Computed values

Hf2ZnSb (P2_1/m, No. 11) was studied in r2SCAN, where its mean Bader charge (Hf) equals 1.29 e, its mean Bader charge (Zn) equals -1.11 e and its mean Bader charge (Sb) equals -1.48 e.
C8H11N3O4Zn (P-1, No. 2) was studied in r2SCAN+rVV10, where its mean Bader charge (Zn) equals 1.37 e, its mean Bader charge (C) equals 0.75 e, its mean Bader charge (O) equals -1.27 e, its mean Bader charge (N) equals -1.31 e and its mean Bader charge (H) equals 0.15 e.
Within r2SCAN, plutonium arsenide (PuAs) (Pm-3m, No. 221) is found to have a mean Bader charge (Pu) of 1.31 e and a mean Bader charge (As) of -1.31 e.
Within r2SCAN+rVV10, BaPd2InSb (P4/nmm, No. 129) is found to have a mean Bader charge (Ba) of 1.28 e, a mean Bader charge (Pd) of -0.76 e, a mean Bader charge (In) of 0.27 e and a mean Bader charge (Sb) of -0.03 e.
Within r2SCAN+rVV10, KNaSnS2 (C2/m, No. 12) is found to have a mean Bader charge (K) of 0.79 e, a mean Bader charge (Na) of 0.86 e, a mean Bader charge (Sn) of 0.74 e and a mean Bader charge (S) of -1.20 e.
RbLi2YCl6 (R-3, No. 148) was studied in r2SCAN+rVV10, where its mean Bader charge (Rb) equals 0.89 e, its mean Bader charge (Li) equals 0.91 e, its mean Bader charge (Y) equals 2.18 e and its mean Bader charge (Cl) equals -0.82 e.
NaCuCrS3 (P21/m) was studied in r2SCAN, where its mean Bader charge (Na) equals 0.88 e, its mean Bader charge (Cu) equals 0.53 e, its mean Bader charge (Cr) equals 1.40 e and its mean Bader charge (S) equals -0.94 e.
S2I2O11 (Pna21) was studied in r2SCAN+rVV10, where its mean Bader charge (S) equals 3.97 e, its mean Bader charge (I) equals 2.75 e and its mean Bader charge (O) equals -1.22 e.